formula & case & method & remark & lowest F hopping barrier, q = +1 [eV] \\
\hline
F on O's site in amorphous In-Ga-Zn oxide (In:Ga:Zn = 2:1:1) & mean over sites & DD-PBE0 & a learned potential made the glass; not checked against measurements; a lower hop is often missed; one hop doesn't show how mobile it is & 1.89 \\